DFT results

r2SCAN on HSE06 geometries run on AlN, Li–B complex (LiAl–BAl), charge -1, spin 1/2, about C1 symmetry, nucleus: N with 4 Al at 1.88 to 1.90 Å, 2.93 Å from the atom with the most spin finished: quadrupole coupling eQVzz/h of ¹⁴N = -0.10 MHz, net spin on the atom (in its Voronoi cell) = 0.025 electrons
r2SCAN on HSE06 geometries run on h-BN (P63/mmc, hexagonal), vacancy–Si complex (VB–SiB), at the measured lattice, charge -3, spin 1/2, about C1 symmetry, nucleus: N with 2 B at 1.43 Å and 1 Si at 1.80 Å, 1.8 Å from the atom with the most spin finished: quadrupole coupling eQVzz/h of ¹⁴N = -0.70 MHz, net spin on the atom (in its Voronoi cell) = 0.049 electrons
r2SCAN on HSE06 geometries run on GaN, Mo interstitial (Mo_i), charge +1, spin 1/2, about C3v symmetry, nucleus: N with 4 Ga at 1.93 to 2.07 Å and 1 Mo at 2.36 Å, 2.36 Å from the atom with the most spin, mean of 3 alike finished: quadrupole coupling eQVzz/h of ¹⁴N = 0.51 MHz, net spin on the atom (in its Voronoi cell) = 0.006 electrons